| Crystal | Space group | System | Theory | Remark | Result |
|---|---|---|---|---|---|
| Pd₄Si | Cmmm | - | WC | - | electronic DOS in a window of about ±0.2 eV centered on the Fermi energy 0.445 states/eV per atom |
| In₂Ga₃AsBi₄ | R3m | at the lattice parameters of In₂Al₃AsBi₄ | r2SCAN | - | electronic DOS in a window of about ±0.2 eV centered on the Fermi energy 0.132 states/eV per atom |
| Hf₂PtSe₄Te₂ | P3m1 | - | r2SCAN+rVV10 | - | electronic DOS in a window of about ±0.2 eV centered on the Fermi energy 0.104 states/eV per atom; Voigt–Reuss–Hill shear modulus 23.00 GPa; isotropic Young's modulus in the Voigt–Reuss–Hill (VRH) scheme 56.48 GPa; c11 117.6 GPa; c12 28.11 GPa; c13 12.27 GPa |
| Ti₂NbSi₂ | P4/mbm | - | HSE06 | - | electronic DOS in a window of about ±0.2 eV centered on the Fermi energy 0.340 states/eV per atom |
| Cu₂ZrBi₂ | P3̄m1 | - | HSE06 | - | electronic DOS in a window of about ±0.2 eV centered on the Fermi energy 0.290 states/eV per atom |
| Ge₅Si₂C | P3m1 | -1.5% [112̄0] uniaxial strain | WC | - | electronic DOS in a window of about ±0.2 eV centered on the Fermi energy 0.091 states/eV per atom |
| Ti₂VSi₃ | Amm2 | external pressure of 8 GPa | HISS | - | electronic DOS in a window of about ±0.2 eV centered on the Fermi energy 0.261 states/eV per atom |
| NbIr₂ | Cmcm | - | BEEF-vdW | - | electronic DOS in a window of about ±0.2 eV centered on the Fermi energy 0.769 states/eV per atom |
| TaPt₂SSe₅ | P3m1 | +1.6% isotropic strain within the (0001) plane | rVV10 | - | electronic DOS in a window of about ±0.2 eV centered on the Fermi energy 0.327 states/eV per atom; strain energy 5.162 meV/atom; mean biaxial stress (tension positive) 2.256 GPa |
| Zn₂Al | Cmmm | - | r2SCAN | - | electronic DOS in a window of about ±0.2 eV centered on the Fermi energy 0.271 states/eV per atom |
| InSb | P4/nmm | on the lattice of InBi | rVV10 | doubtful | electronic DOS in a window of about ±0.2 eV centered on the Fermi energy 0.382 states/eV per atom; avg. Fermi velocity vF 5.046 10⁵ m/s |
| Pt3SSe2Te3 | P3m1 | - | HSE06 | doubtful | electronic DOS in a window of about ±0.2 eV centered on the Fermi energy 0.230 states/eV per atom |
| NbCu₂ | I4/mmm | - | PBEsol | - | electronic DOS in a window of about ±0.2 eV centered on the Fermi energy 0.760 states/eV per atom; Voigt–Reuss–Hill shear modulus 61.80 GPa; isotropic Young's modulus in the Voigt–Reuss–Hill (VRH) scheme 165.8 GPa; c11 235.5 GPa; c12 133.1 GPa; c13 152.3 GPa |
| BaAuAlGe₂ | I4mm | - | r2SCAN | - | electronic DOS in a window of about ±0.2 eV centered on the Fermi energy 0.327 states/eV per atom; direction-averaged Drude plasma frequency 5.487 eV; Drude ħω_p (ab-plane component) 6.038 eV; bare c-axis plasma frequency ωp,c 4.172 eV; product of resistivity and electron mean free path, averaged over directions 15.77 10⁻¹⁶ Ω m²; basal-plane resistivity scaling figure of merit (ρ0λ) 13.42 10⁻¹⁶ Ω m² |
| Sn2TiSe6 | C2/m | - | LDA (VWN) | - | electronic DOS in a window of about ±0.2 eV centered on the Fermi energy 0.395 states/eV per atom |
| ZrTi2Si6 | C222 | - | r2SCAN | - | electronic DOS in a window of about ±0.2 eV centered on the Fermi energy 0.395 states/eV per atom |